Task: estimate the DFT (r2SCAN) result for Cd$_{2}$MgS$_{3}$ (Cmc2$_{1}$, #36) (remark: signs depend on the cell's orientation).
Answer: piezoelectric stress coefficient (e15) -0.20 C/m², piezoelectric stress coefficient (e24) -0.20 C/m², piezoelectric stress coefficient (e31) -0.24 C/m², piezoelectric stress coefficient (e32) -0.24 C/m² and piezoelectric stress coefficient (e33) 0.48 C/m²

Task: estimate the r2SCAN with spin–orbit coupling result for In$_{4}$N$_{12}$P$_{6}$S (Cm, #8) (remark: The undoped crystal's own electrons and holes change the coefficient by 10 μV/K or more up to 10¹⁹ per cm³ at 900 K, and the second set's often at heavier doping and lower temperature too. Those values hang on the gap, and on giving electrons and holes the same relaxation time. r2SCAN usually makes a gap too narrow. HSE06 gives these bands a gap of 1.52 eV).
Answer: undoped conductivity over relaxation time (600 K) 0.00046 ×10¹⁸ per Ω m s and undoped conductivity over relaxation time (900 K) 0.018 ×10¹⁸ per Ω m s

Task: estimate the DFT (r2SCAN) result for chalcopyrite zinc silicon diphosphide.
Answer: thermal pressure at 300 K (a) 1.6 MPa/K, thermal pressure at 300 K (b) 1.6 MPa/K and thermal pressure at 300 K (c) 1.3 MPa/K

Q: What does DFT (r2SCAN) give for B$_{2}$K$_{2}$O$_{6}$Zr (R$\bar{3}$m, #166)?
A: The mean phonon frequency (K) is 142 cm-1, the mean phonon frequency (Zr) is 230 cm-1, the mean phonon frequency (B) is 893 cm-1 and the mean phonon frequency (O) is 472 cm-1.

Q: What does DFT (r2SCAN) give for TiAuIn (F-43m)?
A: The highest phonon frequency is 237 cm-1, the highest longitudinal phonon frequency at gamma is 213 cm-1, the mean phonon frequency is 151 cm-1, the Debye temperature of the mean phonon frequency is 290 K, the widest phonon gap is 23 cm-1 and the zero point energy is 28.1 meV/atom.

Task: estimate the r2SCAN with spin–orbit coupling result for NaZnP (P4/nmm) (remark: The undoped crystal's own electrons and holes change the coefficient by 10 μV/K or more up to 10¹⁸ per cm³ at 900 K, and the second set's often at heavier doping and lower temperature too. Those values hang on the gap, and on giving electrons and holes the same relaxation time. r2SCAN usually makes a gap too narrow. HSE06 gives these bands a gap of 1.75 eV).
Answer: undoped conductivity over relaxation time (a, 600 K) 0.00014 ×10¹⁸ per Ω m s, undoped conductivity over relaxation time (a, 900 K) 0.013 ×10¹⁸ per Ω m s, undoped conductivity over relaxation time (c, 600 K) 7e-06 ×10¹⁸ per Ω m s and undoped conductivity over relaxation time (c, 900 K) 0.00048 ×10¹⁸ per Ω m s

Task: estimate the DFT (r2SCAN) result for Ag2TiTeO6 (R3).
Answer: energy above hull 0.0 meV/atom, cohesive energy 4.45 eV/atom, density 6.15 g/cm³ and formation energy with spin-orbit coupling -1.468 eV/atom

Task: estimate the HSE06 with spin–orbit coupling result for n-type carriers in Ag$_{5}$F$_{8}$Sc (C2, #5).
Answer: Seebeck coefficient at 300 K (doping 1e+18 per cm³) -413 μV/K, Seebeck coefficient at 300 K (doping 1e+19 per cm³) -222 μV/K and Seebeck coefficient at 300 K (doping 1e+20 per cm³) -73 μV/K

Task: estimate the DFT (r2SCAN) result for CdSSeZn (P3m1, #156) (300 K).
Answer: cubic forces at classical thermal displacements percent of harmonic 23, four phonon percent of heat carrying phonons scattering 23 and tunnelling percent of conductivity 1

Task: estimate the DFT (r2SCAN) result for SrBiCuOSe2 (P21/m) (remark: without LO-TO splitting).
Answer: highest zone-center phonon frequency 569 cm⁻¹

Q: What does DFT (r2SCAN) give for Al$_{2}$Ge$_{2}$O$_{7}$ (C2/c, #15)?
A: The rms displacement at 298 K (Al, a) is 0.068 Å, the rms displacement at 298 K (Al, b) is 0.062 Å, the rms displacement at 298 K (Al, c) is 0.065 Å, the rms displacement at 298 K (Ge, a) is 0.066 Å, the rms displacement at 298 K (Ge, b) is 0.067 Å and the rms displacement at 298 K (Ge, c) is 0.058 Å.

Q: What does DFT (r2SCAN) give for ordered MgSe$_{0.5}$S$_{0.5}$ (P3m1, #156)?
A: The mean linear thermal expansion (1300 K) is 7.0 ppm/K.

Task: estimate the r2SCAN+rVV10 result for PtTe2 (P-3m1).
Answer: mean linear thermal expansion (100 K) 10.1 ppm/K, mean linear thermal expansion (200 K) 11.4 ppm/K, mean linear thermal expansion (300 K) 11.7 ppm/K, mean linear thermal expansion (400 K) 11.8 ppm/K, mean linear thermal expansion (500 K) 11.8 ppm/K and mean linear thermal expansion (700 K) 11.8 ppm/K
When it is measured, the linear thermal expansion coefficient is 27 10⁻⁶/K (Cd(OH)2 type, powder, along c, 293 to 864 K, high-temperature X-ray diffraction).

Q: What does DFT (r2SCAN) give for LaRh$_{2}$Zn$_{4}$ (P4$_{2}$/mnm, #136)?
A: The resistivity rise at 300 K is 0.35 % per K, the resistivity at 77 K is 4.1 μΩ cm, the resistivity of 8nm wire along best of three axes at 300 K is 25 μΩ cm, the current weighted mean free path at 300 K is 8.0 nm, the Drude lifetime at 300 K is 11 fs and the electronic thermal conductivity by Wiedemann Franz at 300 K is 36 W/(m K).

Task: estimate the r2SCAN with spin–orbit coupling result for SrAs3 (C2/m) (remark: The undoped crystal's own electrons and holes change the coefficient by 10 μV/K or more up to 10²⁰ per cm³ at 300 K, up to 10²⁰ at 600 K and up to 10²⁰ at 900 K, and the second set's often at heavier doping and lower temperature too. Those values, of which some even have their sign reversed, hang on the overlap, and on giving electrons and holes the same relaxation time. r2SCAN can close a real gap).
Answer: undoped Seebeck coefficient (300 K) 16 μV/K, undoped Seebeck coefficient (600 K) 7 μV/K and undoped Seebeck coefficient (900 K) -7 μV/K

Task: estimate the r2SCAN with spin–orbit coupling result for mobile holes (h⁺) in TiSe$_{3}$ (titanium triselenide) (P2$_{1}$/m, #11) (remark: The undoped crystal's own electrons and holes change the coefficient by 10 μV/K or more up to 10¹⁹ per cm³ at 300 K, up to 10²⁰ at 600 K and up to 10²⁰ at 900 K, and the second set's often at heavier doping and lower temperature too. Those values, of which some even have their sign reversed, hang on the gap, and on giving electrons and holes the same relaxation time. r2SCAN usually makes a gap too narrow. HSE06 gives these bands a gap of 0.46 eV).
Answer: highest power factor over relaxation time (300 K) 6.8 ×10¹⁰ W/(m K² s), highest power factor over relaxation time (600 K) 20 ×10¹⁰ W/(m K² s) and highest power factor over relaxation time (900 K) 30 ×10¹⁰ W/(m K² s)